Simulation summary

formula & functional & remark & result \\
\hline
melt-quenched amorphous silicon lanthanum zirconium oxynitride (Si$_{0.5}$La$_{0.39}$Zr$_{0.11}$O$_{1.313}$N$_{0.328}$) & r²SCAN+rVV10 & a learned potential made the glass; this method failed its lab check; its conductivities tend to be low & harmonic (Allen-Feldman) thermal conductivity at 600 K 0.766 W/(m K) \\
melt-quenched amorphous Se$_{0.69}$Ge$_{0.17}$Sn$_{0.14}$ & r²SCAN+rVV10 & a learned potential made the glass; this method failed its lab check; its conductivities tend to be low & harmonic (Allen-Feldman) thermal conductivity at 600 K 0.140 W/(m K) \\
melt-quenched amorphous Te$_{0.51}$As$_{0.49}$ & r²SCAN+rVV10 & a learned potential made the glass; this method failed its lab check; its conductivities tend to be low & harmonic (Allen-Feldman) thermal conductivity at 100 K 0.129 W/(m K); harmonic (Allen-Feldman) thermal conductivity at 150 K 0.134 W/(m K); harmonic (Allen-Feldman) thermal conductivity at 200 K 0.136 W/(m K); harmonic (Allen-Feldman) thermal conductivity at 250 K 0.137 W/(m K); harmonic (Allen-Feldman) thermal conductivity at 400 K 0.138 W/(m K); harmonic (Allen-Feldman) thermal conductivity at 500 K 0.138 W/(m K) \\
melt-quenched amorphous silicon calcium oxynitride (Si$_{0.91}$Ca$_{0.09}$O$_{1.586}$N$_{0.216}$) & r²SCAN+rVV10 & a learned potential made the glass; the cells have voids; this method failed its lab check; its conductivities tend to be low & harmonic (Allen-Feldman) thermal conductivity at 100 K 0.436 W/(m K); harmonic (Allen-Feldman) thermal conductivity at 150 K 0.620 W/(m K); harmonic (Allen-Feldman) thermal conductivity at 200 K 0.749 W/(m K); harmonic (Allen-Feldman) thermal conductivity at 250 K 0.843 W/(m K); harmonic (Allen-Feldman) thermal conductivity at 400 K 1.01 W/(m K); harmonic (Allen-Feldman) thermal conductivity at 500 K 1.07 W/(m K) \\
amorphous Si35Sr24Ti22Al19 oxide & r²SCAN+rVV10 & a learned potential made the glass; this method failed its lab check; its conductivities tend to be low & harmonic (Allen-Feldman) thermal conductivity at 600 K 0.897 W/(m K) \\
melt-quenched amorphous Hf-Zr-O (cation ratio Hf:Zr = 78:22) & r²SCAN+rVV10 & a learned potential made the glass; this method failed its lab check; its conductivities tend to be low & harmonic (Allen-Feldman) thermal conductivity at 100 K 0.415 W/(m K); harmonic (Allen-Feldman) thermal conductivity at 150 K 0.585 W/(m K); harmonic (Allen-Feldman) thermal conductivity at 200 K 0.714 W/(m K); harmonic (Allen-Feldman) thermal conductivity at 250 K 0.809 W/(m K); harmonic (Allen-Feldman) thermal conductivity at 400 K 0.961 W/(m K); harmonic (Allen-Feldman) thermal conductivity at 500 K 1.01 W/(m K) \\
melt-quenched amorphous silicon-nitrogen (45 at.% Si and 55 at.% N, mass density 2.714 g cm⁻³) & r²SCAN+rVV10 & a learned potential made the glass; this method failed its lab check; its conductivities tend to be low & harmonic (Allen-Feldman) thermal conductivity at 600 K 1.59 W/(m K) \\
melt-quenched amorphous Si$_{0.6}$Ba$_{0.4}$O$_{1.6}$ & r²SCAN+rVV10 & a learned potential made the glass; this method failed its lab check; its conductivities tend to be low & harmonic (Allen-Feldman) thermal conductivity at 600 K 0.600 W/(m K) \\
amorphous Al37Si34La29 oxide & r²SCAN+rVV10 & a learned potential made the glass; this method failed its lab check; its conductivities tend to be low & harmonic (Allen-Feldman) thermal conductivity at 100 K 0.384 W/(m K); harmonic (Allen-Feldman) thermal conductivity at 150 K 0.533 W/(m K); harmonic (Allen-Feldman) thermal conductivity at 200 K 0.640 W/(m K); harmonic (Allen-Feldman) thermal conductivity at 250 K 0.716 W/(m K); harmonic (Allen-Feldman) thermal conductivity at 400 K 0.845 W/(m K); harmonic (Allen-Feldman) thermal conductivity at 500 K 0.888 W/(m K) \\
amorphous Zr77Ti23 oxide & r²SCAN+rVV10 & a learned potential made the glass; this method failed its lab check; its conductivities tend to be low & harmonic (Allen-Feldman) thermal conductivity at 100 K 0.506 W/(m K); harmonic (Allen-Feldman) thermal conductivity at 150 K 0.737 W/(m K); harmonic (Allen-Feldman) thermal conductivity at 200 K 0.903 W/(m K); harmonic (Allen-Feldman) thermal conductivity at 250 K 1.02 W/(m K); harmonic (Allen-Feldman) thermal conductivity at 400 K 1.20 W/(m K); harmonic (Allen-Feldman) thermal conductivity at 500 K 1.26 W/(m K) \\
melt-quenched amorphous Al$_{0.45}$Ti$_{0.3}$Hf$_{0.25}$O$_{1.77}$ & r²SCAN+rVV10 & a learned potential made the glass; this method failed its lab check; its conductivities tend to be low & harmonic (Allen-Feldman) thermal conductivity at 100 K 0.404 W/(m K); harmonic (Allen-Feldman) thermal conductivity at 150 K 0.621 W/(m K); harmonic (Allen-Feldman) thermal conductivity at 200 K 0.791 W/(m K); harmonic (Allen-Feldman) thermal conductivity at 250 K 0.919 W/(m K); harmonic (Allen-Feldman) thermal conductivity at 400 K 1.14 W/(m K); harmonic (Allen-Feldman) thermal conductivity at 500 K 1.21 W/(m K) \\
amorphous La59Hf31Pb5Te5 oxide & r²SCAN+rVV10 & a learned potential made the glass; this method failed its lab check; its conductivities tend to be low & harmonic (Allen-Feldman) thermal conductivity at 600 K 0.779 W/(m K) \\
melt-quenched amorphous TiZrO$_x$ (Ti:Zr = 60:40) & r²SCAN+rVV10 & a learned potential made the glass; this method failed its lab check; its conductivities tend to be low & harmonic (Allen-Feldman) thermal conductivity at 600 K 1.33 W/(m K) \\
melt-quenched amorphous Se$_{0.81}$In$_{0.19}$ & r²SCAN+rVV10 & a learned potential made the glass; this method failed its lab check; its conductivities tend to be low & harmonic (Allen-Feldman) thermal conductivity at 600 K 0.156 W/(m K) \\
melt-quenched amorphous Al$_{0.38}$La$_{0.31}$Hf$_{0.24}$Zr$_{0.07}$O$_{1.66}$ & r²SCAN+rVV10 & a learned potential made the glass; this method failed its lab check; its conductivities tend to be low & harmonic (Allen-Feldman) thermal conductivity at 100 K 0.379 W/(m K); harmonic (Allen-Feldman) thermal conductivity at 150 K 0.537 W/(m K); harmonic (Allen-Feldman) thermal conductivity at 200 K 0.655 W/(m K); harmonic (Allen-Feldman) thermal conductivity at 250 K 0.740 W/(m K); harmonic (Allen-Feldman) thermal conductivity at 400 K 0.878 W/(m K); harmonic (Allen-Feldman) thermal conductivity at 500 K 0.922 W/(m K) \\
amorphous Ti71Bi29 oxide & r²SCAN+rVV10 & a learned potential made the glass; this method failed its lab check; its conductivities tend to be low & harmonic (Allen-Feldman) thermal conductivity at 600 K 1.07 W/(m K) \\
melt-quenched amorphous Ge$_{0.44}$Se$_{0.39}$Sb$_{0.17}$ & r²SCAN+rVV10 & a learned potential made the glass; this method failed its lab check; its conductivities tend to be low & harmonic (Allen-Feldman) thermal conductivity at 100 K 0.176 W/(m K); harmonic (Allen-Feldman) thermal conductivity at 150 K 0.188 W/(m K); harmonic (Allen-Feldman) thermal conductivity at 200 K 0.193 W/(m K); harmonic (Allen-Feldman) thermal conductivity at 250 K 0.195 W/(m K); harmonic (Allen-Feldman) thermal conductivity at 400 K 0.198 W/(m K); harmonic (Allen-Feldman) thermal conductivity at 500 K 0.198 W/(m K) \\
melt-quenched amorphous Si$_{0.58}$Ca$_{0.16}$Ti$_{0.15}$B$_{0.11}$O$_{1.78}$ & r²SCAN+rVV10 & a learned potential made the glass; the cells have voids; this method failed its lab check; its conductivities tend to be low & harmonic (Allen-Feldman) thermal conductivity at 600 K 0.952 W/(m K) \\
melt-quenched amorphous Sn$_{0.52}$Ge$_{0.28}$W$_{0.2}$O$_{2.2}$ & r²SCAN+rVV10 & a learned potential made the glass; this method failed its lab check; its conductivities tend to be low & harmonic (Allen-Feldman) thermal conductivity at 100 K 0.341 W/(m K); harmonic (Allen-Feldman) thermal conductivity at 150 K 0.445 W/(m K); harmonic (Allen-Feldman) thermal conductivity at 200 K 0.514 W/(m K); harmonic (Allen-Feldman) thermal conductivity at 250 K 0.564 W/(m K); harmonic (Allen-Feldman) thermal conductivity at 400 K 0.647 W/(m K); harmonic (Allen-Feldman) thermal conductivity at 500 K 0.674 W/(m K) \\
melt-quenched amorphous Te$_{0.85}$Sn$_{0.15}$ & r²SCAN+rVV10 & a learned potential made the glass; this method failed its lab check; its conductivities tend to be low & harmonic (Allen-Feldman) thermal conductivity at 100 K 0.153 W/(m K); harmonic (Allen-Feldman) thermal conductivity at 150 K 0.158 W/(m K); harmonic (Allen-Feldman) thermal conductivity at 200 K 0.160 W/(m K); harmonic (Allen-Feldman) thermal conductivity at 250 K 0.161 W/(m K); harmonic (Allen-Feldman) thermal conductivity at 400 K 0.162 W/(m K); harmonic (Allen-Feldman) thermal conductivity at 500 K 0.163 W/(m K) \\
amorphous Si60H30C10 at 1.992 g/cm³ & r²SCAN+rVV10 & a learned potential made the glass; the alloy has partly unmixed; this method failed its lab check; its conductivities tend to be low & harmonic (Allen-Feldman) thermal conductivity at 600 K 0.588 W/(m K) \\
melt-quenched amorphous hafnium silicon zirconium oxynitride (Hf$_{0.61}$Si$_{0.24}$Zr$_{0.15}$O$_{1.381}$N$_{0.413}$) & r²SCAN+rVV10 & a learned potential made the glass; this method failed its lab check; its conductivities tend to be low & harmonic (Allen-Feldman) thermal conductivity at 600 K 0.877 W/(m K) \\
amorphous B46H29C15N10 at 2.484 g/cm³ & r²SCAN+rVV10 & a learned potential made the glass; the glass is under strong stress; this method failed its lab check; its conductivities tend to be low & harmonic (Allen-Feldman) thermal conductivity at 600 K 2.23 W/(m K) \\
melt-quenched amorphous Zr$_{0.58}$La$_{0.3}$Si$_{0.12}$O$_{1.85}$ & r²SCAN+rVV10 & a learned potential made the glass; this method failed its lab check; its conductivities tend to be low & harmonic (Allen-Feldman) thermal conductivity at 600 K 0.945 W/(m K) \\
melt-quenched amorphous Bi$_{0.21}$Si$_{0.1}$Te$_{0.69}$O$_{1.9}$ & r²SCAN+rVV10 & a learned potential made the glass; this method failed its lab check; its conductivities tend to be low & harmonic (Allen-Feldman) thermal conductivity at 100 K 0.281 W/(m K); harmonic (Allen-Feldman) thermal conductivity at 150 K 0.357 W/(m K); harmonic (Allen-Feldman) thermal conductivity at 200 K 0.409 W/(m K); harmonic (Allen-Feldman) thermal conductivity at 250 K 0.446 W/(m K); harmonic (Allen-Feldman) thermal conductivity at 400 K 0.506 W/(m K); harmonic (Allen-Feldman) thermal conductivity at 500 K 0.525 W/(m K) \\
melt-quenched amorphous Ta$_{0.67}$Ga$_{0.19}$Ba$_{0.14}$O$_{2.1}$ & r²SCAN+rVV10 & a learned potential made the glass; this method failed its lab check; its conductivities tend to be low & harmonic (Allen-Feldman) thermal conductivity at 600 K 0.741 W/(m K) \\
amorphous Si62Ca29Zr9 oxide & r²SCAN+rVV10 & a learned potential made the glass; this method failed its lab check; its conductivities tend to be low & harmonic (Allen-Feldman) thermal conductivity at 600 K 0.917 W/(m K) \\
melt-quenched amorphous Se$_{0.81}$Ge$_{0.09}$As$_{0.05}$In$_{0.05}$ & r²SCAN+rVV10 & a learned potential made the glass; this method failed its lab check; its conductivities tend to be low & harmonic (Allen-Feldman) thermal conductivity at 600 K 0.137 W/(m K) \\
amorphous C76Si14O10 at 2.637 g/cm³ & r²SCAN+rVV10 & a learned potential made the glass; this method failed its lab check; its conductivities tend to be low & harmonic (Allen-Feldman) thermal conductivity at 600 K 2.09 W/(m K) \\
melt-quenched amorphous indium tin oxide (Sn/(In+Sn) = 0.5) & r²SCAN+rVV10 & a learned potential made the glass; this method failed its lab check; its conductivities tend to be low & harmonic (Allen-Feldman) thermal conductivity at 600 K 0.910 W/(m K) \\
melt-quenched amorphous silicon-nitrogen (89 at.% Si and 11 at.% N, mass density 2.512 g cm⁻³) & r²SCAN+rVV10 & a learned potential made the glass; this method failed its lab check; its conductivities tend to be low & harmonic (Allen-Feldman) thermal conductivity at 100 K 0.455 W/(m K); harmonic (Allen-Feldman) thermal conductivity at 150 K 0.610 W/(m K); harmonic (Allen-Feldman) thermal conductivity at 200 K 0.700 W/(m K); harmonic (Allen-Feldman) thermal conductivity at 250 K 0.755 W/(m K); harmonic (Allen-Feldman) thermal conductivity at 400 K 0.827 W/(m K); harmonic (Allen-Feldman) thermal conductivity at 500 K 0.846 W/(m K) \\
amorphous Si87Al13 oxide & r²SCAN+rVV10 & a learned potential made the glass; the cells have voids; this method failed its lab check; its conductivities tend to be low & harmonic (Allen-Feldman) thermal conductivity at 600 K 1.13 W/(m K) \\